Computed values

DD-PBE0 on HSE06 geometries run on wurtzite AlN in P63mc, Zn on Al's site next to Zn on Al's site, charge 0, spin 1, about Cs symmetry, nucleus: N with 2 Al at 1.86 to 1.87 Å and 2 Zn at 1.98 to 2.20 Å, with the most spin (remark: sensitive to the k-mesh) finished: isotropic hyperfine parameter A_iso of ¹⁴N = 9.28 MHz, axial part b of the ¹⁴N hyperfine interaction (A∥ = a_iso + 2b) = 15.3 MHz, e²Qq/h (¹⁴N) = 5.60 MHz, Voronoi spin population of the atom = 0.668 electrons
PBEsol on HSE06 geometries run on hexagonal BN, Mg–H complex (Mg_B–H_i), at the measured lattice, charge +1, spin 1/2, about C1 symmetry, nucleus: N with 2 B at 1.44 Å and 1 Mg at 2.00 Å, with the most spin finished: isotropic hyperfine parameter A_iso of ¹⁴N = 20.8 MHz, axial part b of the ¹⁴N hyperfine interaction (A∥ = a_iso + 2b) = 21.6 MHz, e²Qq/h (¹⁴N) = 2.30 MHz, Voronoi spin population of the atom = 0.422 electrons